Computed values

1. amorphous HfO2 with 6.7 OH groups/nm², Ge atom (bonded to 4 Cl, and to 2 O of the surface) of intact adsorbed GeCl4, adsorbed at a surface density of 0.84 × 10¹⁴ per cm²: PBEsol ΔSCF on r2SCAN+rVV10 geometries (remark: its lab check passed, but had no case like this; one small patch, and a learned potential made the glass; a 3p hole stands in for the 3d one; at best metastable, as a reacted form is lower) Ge 3d5/2 binding energy (referenced to the vacuum level of the adsorbate-free surface, calibrated to one measured line) 36.29 eV